First-principles data

We ran optB88-vdW//rev-vdW-DF2 on the bond scission of adsorbed MoOCl3 that gives MoCl3* and O* on molybdenum (110) (remark: the same calculation in rev-vdW-DF2 missed its lab check; it probably has a faster way to split; further bonds break past the saddle) and found that its E_a from the adsorbed reactant is 0.53 eV and its transition-state energy referenced to the vapour-phase reactant is -4.75 eV.
We ran r²SCAN+rVV10//rev-vdW-DF2 on CCO(ads) → C2(ads) + O(ads) on Rh(111) at an O precoverage of 7.9 nm⁻² (A = 1.01 nm²) (remark: the same calculation in rev-vdW-DF2 missed its lab check on clean surfaces' barriers; the layer rearranges into a higher form than its reference, and a lower one may exist; the search may have missed a lower arrangement of the layer; the slab's lower magnetic state isn't used) and found that its E_a from the adsorbed reactant is 3.45 eV, its E_TS − E(separately adsorbed products) is 0.94 eV and its change in apparent activation energy relative to the clean surface, both measured from the gas phase is 1.92 eV.
We ran r²SCAN+rVV10//rev-vdW-DF2 on the surface reaction Al(N(CH3)2)Br(ads) → Al(N(CH3)2)(ads) + Br(ads) on Al3Ta(110) with Al termination (remark: the same calculation in rev-vdW-DF2 missed its lab check; the top lies below the separated reactants or products) and found that its E_a from the adsorbed reactant is 0.76 eV.
When the bond scission of adsorbed Ni(CO)4 that gives Ni(CO)3* and CO* on the Si-terminated (111) surface of NiSi2 is calculated with r²SCAN+rVV10//rev-vdW-DF2 (remark: the same calculation in rev-vdW-DF2 missed its lab check), the E_a from the adsorbed reactant is 0.42 eV and the transition-state energy referenced to the vapour-phase reactant is -0.01 eV.
When the reaction C2* → 2 C* on Si-terminated hexagonal MoSi2(10-11) is calculated with rev-vdW-DF2 (remark: this method missed its lab check; the surface itself rearranges; a lower path, on which other bonds change too, may exist), the E_a from the adsorbed reactant is 2.15 eV.
When the reaction N2* → 2 N* on N-terminated ε-TaN(10-11) is calculated with rev-vdW-DF2 (remark: this method missed its lab check), the E_a from the adsorbed reactant is 1.01 eV and the transition-state energy referenced to the vapour-phase reactant is -0.79 eV.
When the reaction Al(CH3CH(CH2)CH3)Br* → Al(CH3CH(CH2)CH3)* + Br* on Al-terminated Al3Ti(110) is calculated with rev-vdW-DF2 (remark: this method missed its lab check; the top lies below the separated reactants or products), the E_a from the adsorbed reactant is 0.15 eV.
When the reaction Ru(Me-amd)* → Ru(CH3NC(CH3)NCH2)* + H* on Al-terminated RuAl(100) (Me-amd: N,N'-dimethylacetamidinate) is calculated with r²SCAN+rVV10//rev-vdW-DF2 (remark: the same calculation in rev-vdW-DF2 missed its lab check; the barrier may be too low, as DFT didn't follow the whole path), the E_a from the adsorbed reactant is 0.99 eV.
When the reaction SiBr2N(CH3)2* → N(CH3)2* + SiBr2* on Si-terminated NbSi2(10-12) is calculated with r²SCAN+rVV10//rev-vdW-DF2 (remark: the same calculation in rev-vdW-DF2 missed its lab check), the E_a from the adsorbed reactant is 0.60 eV.
We ran rev-vdW-DF2 on the reaction SiF2N(CH3)2* → SiFN(CH3)2* + F* on Si-terminated MnP-type RhSi(011) (axes b < a < c) (remark: this method missed its lab check) and found that its E_a from the adsorbed reactant is 0.62 eV.
When SiH2* dissociation into SiH* and H* on the Si-terminated C49-TiSi2(021) surface (a < c < b) is calculated with rev-vdW-DF2 (remark: this method missed its lab check), the E_a from the adsorbed reactant is 0.20 eV.
We ran RPBE//rev-vdW-DF2 on the bond scission of adsorbed CHNH2 that gives CHNH* and H* on tungsten (110) and found that its E_a from the adsorbed reactant is 0.84 eV.
We ran r²SCAN+rVV10//rev-vdW-DF2 on the reaction iPr-amd* → CH3CH(CH3)NC(CH2)NCH(CH3)CH3* + H* on Ni/Si-terminated NiSi(111) (iPr-amd: N,N'-diisopropylacetamidinate) (remark: the same calculation in rev-vdW-DF2 missed its lab check) and found that its E_a from the adsorbed reactant is 1.40 eV.
We ran RPBE//rev-vdW-DF2 on the dissociation of adsorbed Al(N(CH3)2)F2 into adsorbed AlF2 and adsorbed N(CH3)2 on Al/Ir-terminated IrAl(110) and found that its E_a from the adsorbed reactant is 1.02 eV and its transition-state energy referenced to the vapour-phase reactant is -0.45 eV.
When the bond scission of adsorbed NBN that gives BN* and N* on iridium (211) is calculated with r²SCAN+rVV10//rev-vdW-DF2 (remark: the same calculation in rev-vdW-DF2 missed its lab check; the barrier may be too low, as DFT didn't follow the whole path), the E_a from the adsorbed reactant is 0.54 eV.
We ran RPBE//rev-vdW-DF2 on the reaction CCHCHCC(CHC)CHO* → CCHCCHO* + CCHCHC* on Ru(10-15) and found that its E_a from the adsorbed reactant is 0.53 eV.
When the reaction CCCCC* → CCC* + C2* on Al-terminated θ-CuAl2(001) is calculated with optB88-vdW//rev-vdW-DF2 (remark: the same calculation in rev-vdW-DF2 missed its lab check; the surface itself rearranges), the E_a from the adsorbed reactant is 1.39 eV.
When the bond scission of adsorbed CH2NC that gives CHNC* and H* on nickel (111) is calculated with rev-vdW-DF2 (remark: this method missed its lab check), the E_a from the adsorbed reactant is 0.70 eV.
We ran RPBE//rev-vdW-DF2 on CH3C(CH2)CH2(ads) → CH3C(CH)CH2(ads) + H(ads) on TiN(100) with mixed N/Ti termination and found that its E_a from the adsorbed reactant is 1.85 eV.
We ran optB88-vdW//rev-vdW-DF2 on the reaction ScCl* → Sc* + Cl* on Sc/Si-terminated ScSi(010) (axes c < a < b) (remark: the same calculation in rev-vdW-DF2 missed its lab check; the program warned about an electronic state) and found that its E_a from the adsorbed reactant is 0.74 eV.
We ran r²SCAN+rVV10//rev-vdW-DF2 on the reaction Ir(C2H4)(Cp)* → Ir(Cp)* + C2H4* on Si-terminated IrSi(011) (axes b < a < c) (remark: the same calculation in rev-vdW-DF2 missed its lab check) and found that its E_a from the adsorbed reactant is 0.53 eV.
When the reaction CH3C(CH3)CH3* → CH3C(CH2)CH3* + H* on Si-terminated tetragonal WSi2(112) is calculated with r²SCAN+rVV10//rev-vdW-DF2 (remark: the same calculation in rev-vdW-DF2 missed its lab check), the E_a from the adsorbed reactant is 1.85 eV.
When the reaction Mo(C6H6)(NH3)* → Mo(C6H6)(NH2)* + H* on Mo/N-terminated β-Mo2N(001) is calculated with RPBE//rev-vdW-DF2 (remark: close to its periodic image, so may depend on the cell's size), the E_a from the adsorbed reactant is 1.10 eV.
We ran RPBE//rev-vdW-DF2 on the step Ni(CH3CH(CH2)NC(CH3)NCH(CH3)CH3)* → Ni* + CH3CH(CH2)NC(CH3)NCH(CH3)CH3* on the Al/Ni-terminated NiAl(110) surface (remark: the saddle has no imaginary mode on a rigid slab) and found that its E_a from the adsorbed reactant is 0.71 eV.